Calculated properties

We ran r²SCAN on BPt3 (space group Imma, #74) and found that its magnetic moment per atom is 0.00 Bohr magnetons per atom.
When Ba2CoKO4 (space group C2/c, #15) is calculated with r2SCAN+U, the magnetic moment per atom is 0.50 Bohr magnetons per atom.
We ran r²SCAN on Cr2NaO6Pr (space group Cmmm, #65) (remark: 4f moments left out) and found that its magnetic moment per atom is 0.00 Bohr magnetons per atom.
We ran r2SCAN+rVV10 on Tl2Y2SnS5 (space group R3m) and found that its magnetic moment per atom is 0.00 Bohr magnetons per atom.
We ran r²SCAN on InMn2SbTe (space group I4mm, #107) and found that its magnetic moment per atom is 0.00 Bohr magnetons per atom.
When LaMnNi4 (space group Cccm) is calculated with r²SCAN (remark: the magnetic order is undecided), the magnetic moment per atom is 0.84 Bohr magnetons per atom.
We ran r2SCAN+rVV10 on AcPdSb (space group F-43m, #216) and found that its magnetic moment per atom is 0.00 Bohr magnetons per atom.
We ran r2SCAN+U on CrO4Ru (space group P-421m, #113) and found that its magnetic moment per atom is 0.00 Bohr magnetons per atom.
When Be4SiN4 (space group Cmcm) is calculated with GGA-PBE, the magnetic moment per atom is 0.00 Bohr magnetons per atom.
When LaS8Sc6 (space group R-3, #148) is calculated with GGA-PBE, the magnetic moment per atom is 0.06 Bohr magnetons per atom.
We ran r2SCAN+D4 on NHCl4 (space group P-1) and found that its magnetic moment per atom is 0.00 Bohr magnetons per atom.
When ZrCoBi (space group F-43m) is calculated with GGA-PBE, the magnetic moment per atom is 0.00 Bohr magnetons per atom.
We ran r2SCAN+U+rVV10 on lepidocrocite-type HO2V (space group Cmc21, #36) and found that its magnetic moment per atom is 0.00 Bohr magnetons per atom.
We ran r²SCAN on Bi2Li3NaPt2 (space group Amm2, #38) and found that its magnetic moment per atom is 0.00 Bohr magnetons per atom.
When GaGeNi4 (space group Pmc21, #26) is calculated with r²SCAN, the magnetic moment per atom is 0.00 Bohr magnetons per atom.
When NiO4Rb3 (space group I-42m, #121) is calculated with r²SCAN, the magnetic moment per atom is 0.00 Bohr magnetons per atom.
When Ti4Nb9 (space group I4/m) is calculated with r²SCAN (remark: the magnetic order is undecided), the magnetic moment per atom is 0.20 Bohr magnetons per atom.
When BiNaSSe (space group Cc, #9) is calculated with HSE06+D3, the magnetic moment per atom is 0.00 Bohr magnetons per atom.
We ran r2SCAN+rVV10 on Bi2I3O4Tl3 (space group P4/mmm, #123) and found that its magnetic moment per atom is 0.00 Bohr magnetons per atom.
We ran r2SCAN+rVV10 on Bi2O2S (space group Amm2, #38) and found that its magnetic moment per atom is 0.00 Bohr magnetons per atom.
We ran r²SCAN on SrCdSn (space group P63mc) and found that its magnetic moment per atom is 0.00 Bohr magnetons per atom.
When PSe2Ti2 (space group R-3m, #166) is calculated with r2SCAN+rVV10, the magnetic moment per atom is 0.00 Bohr magnetons per atom.
We ran r²SCAN on MnSn2O6 (space group P42/mnm) and found that its magnetic moment per atom is 0.33 Bohr magnetons per atom.
When Co3TeO6 (space group R3) is calculated with r²SCAN (remark: the magnetic order is undecided), the magnetic moment per atom is 0.30 Bohr magnetons per atom.